{"compound": "trinickel silicide", "space_group": "Pm-3m", "system": "molybdenum hopping between interstitial positions", "method": "DFT (r2SCAN)", "Bader charge of Mo (in the lowest state) [e]": 0.74, "magnetic moment of Mo (in the lowest state) [μB]": 0.14, "relaxation volume (in the lowest state) [Å³]": 25.4, "shortest Mo-Ni distance (in the lowest state) [Å]": 2.51, "shortest Mo-Si distance (in the lowest state) [Å]": 2.61}
{"compound": "OH-terminated amorphous InGaZnO₄ (6.9 OH nm⁻²)", "system": "Mo atom (in F4Mo; bonded to 4 F, and to 2 O of the surface) of the adsorbed product of the step O-H* + O-MoF5* → (O)2MoF4* + HF (earlier: MoF6 binds at O-H and loses F as HF), coverage 0.86 per nm²", "method": "r2SCAN on r2SCAN+rVV10 geometries", "remark": "one small patch, and a learned potential made the glass; the surface is metastable, as it has a lower form; the product may have lower forms", "Bader charge of Mo (ground state) [e]": 2.96}
{"compound": "IrAl", "space_group": "Pm-3m", "system": "Mo on Ir's site", "method": "DFT (r2SCAN)", "Bader charge of Mo [e]": -1.86, "magnetic moment of Mo [μB]": 0, "relaxation volume [Å³]": 1.5, "shortest Mo-Al distance [Å]": 2.56, "shortest Mo-Ir distance [Å]": 3.05}
{"compound": "added Mo atom in a-GeS₂", "system": "charge +3, mean over cells' lowest sites", "method": "DFT (r2SCAN)", "remark": "a learned potential made the glass; the guest binds to a flaw of the glass in some cells", "Bader charge of Mo [e]": 1.46, "net spin moment [μB]": 2}
{"compound": "pristine molybdenum (110) substrate", "system": "surface Mo atom (bonded to 10 Mo, and to S of the adsorbate; level with the adsorbate-free surface's top heavy atom) beside intact adsorbed SO2, coverage 0.89 per nm²", "method": "r2SCAN on r2SCAN+rVV10 geometries", "remark": "at best metastable, as a reacted form is lower", "Bader charge of Mo (ground state) [e]": 0.07, "Bader charge of Mo (with the core hole, counting its charge) [e]": -0.37}